We ran GGA-PBEsol on the band of the skeletal bend at C bonded to three C and Ru (mixed with the skeletal bend at Ru bonded to five C and two O; the 4th highest in wavenumber of 4 such; one mode per cell) at the reacting site after the step O-H* + Ru(EtCp)(dmpd) → O-Ru(dmpd)* + EtCpH (dmpd = 2,4-dimethylpentadienyl) on α-cristobalite SiO2(101) surface with 4.9 single silanol groups per nm² (1.6 nm² per periodic cell) (remark: not checked against measurements; the product may have lower forms) and found that its infrared intensity (per cell, field normal to the surface) is 0.0 km/mol.